First-principles data

At the DFT-r2SCAN level, BC6 (R-3m) shows an energy of formation of 0.28 eV per atom.
At the r2SCAN+rVV10 level, FrCaI3 (Cmcm) shows a volume of 43.9 Å³ per atom.